Computed values

We ran HSE on a neutral selenium vacancy defect (VSe) (site 2 of 2) in ordered PbS₀.₄Se₀.₄Te₀.₂ (Cm) (30-atom host supercell) and found that its calculated largest spacing between adjacent energy levels near the Fermi level is 0.779 eV and its calculated ε(lowest unoccupied) − ε(highest occupied) is 0.779 eV. We ran GGA-PBEsol on tin incorporated on the aluminum sublattice (SnAl) in ordered In₀.₈₇₅Al₀.₁₂₅As₀.₃₇₅Sb₀.₆₂₅ (P3m1) (1 out of 4) (remark: doubtful: the moment doesn't fit the electron count, so bands are partly filled on this k-mesh) and found that its total spin moment m_s of the cell is 0.660 Bohr magnetons and its maximum spin magnetic moment on a single atom is 0.101 Bohr magnetons. When AlB2-type magnesium diboride (P6/mmm) is calculated with N12, the density of electronic states g(E) within roughly 0.4 eV on either side of the Fermi level is 0.222 states/eV per atom. We ran r²SCAN on a (110) slab of NiPt₂CoFe₄ (P4mm) (3.8 Å thick film) and found that its vacuum work function is 4.82 eV.